Within hybrid DFT (HSE06), tin-site bismuth in rutile tin(IV) oxide (space group P42/mnm, #136) (charge 0, spin 1/2, about D2h symmetry, nucleus: Sn with 6 O at 2.05 to 2.08 Å, 3.25 Å from the atom with the most spin, mean of 2 alike) (remark: the isotropic part lacks core polarization) is found to have an isotropic ¹¹⁹Sn hyperfine coupling constant A_iso of -143 MHz and an A_dip(¹¹⁹Sn) (A∥ = A_iso + 2A_dip) of 0.93 MHz.